Calculated properties

Formula; Symmetry; Case; Method; Remark; Highest optical phonon frequency at Γ [cm^-1]
In2GaAlO6; P-6m2; -1% biaxial strain in the (11-20) plane; GGA-PBEsol; without LO-TO splitting; 738
ZnAl2Se4; -; two-dimensional structure; revPBE; without LO-TO splitting; 448
tetragonal TiV2N3; I4/mmm, #139; -; GGA-PBEsol; without LO-TO splitting; 632
cubic YHg; Pm-3m, #221; (001) in-plane biaxial strain of +1%; r²SCAN; without LO-TO splitting; 96
orthorhombic CsPbSnF5; Fmmm, #69; -; PET-MAD-S 1.6 (machine-learned potential); without LO-TO splitting; 415
tetragonal SnGeO2; P4/nmm, #129; (001) in-plane biaxial strain of +1.5%; r2SCAN+rVV10; without LO-TO splitting; 541
tetragonal As4Ga3AlN8; P-4, #81; -; PET-MAD-S 1.6 (machine-learned potential); without LO-TO splitting; 855
monoclinic Zn2As2O7; C2/m, #12; -; GGA-PBEsol; without LO-TO splitting; 952